{"compound": "GeSiW", "space_group": "No. 107", "system": "(110) surface, 13.9 Å thick film", "method": "GGA-PBE", "surface energy [J/m²]": 1.95}
{"compound": "bcc indium metal", "system": "(111) surface, 7.7 Å thick film", "method": "GGA-PBE", "surface energy [J/m²]": 0.31, "experiment": "In (I4/mmm): mean surface energy 0.63 J/m² (generally measured just below melting point)"}